Simulation summary

hydroxylated α-Al2O3(0001), with 15.3 bridging OH per nm², band of the antisymmetric Hf-Cl stretch of Cl bonded to Hf (one mode per cell) at the reacting site after the step O-H* + HfCl4 → O-HfCl3* + HCl, 1.4 nm² cell | r2SCAN+rVV10 (remark: the product may have lower forms; less sure, as it couples to atoms that were held) | share of the named motion in the band 73 %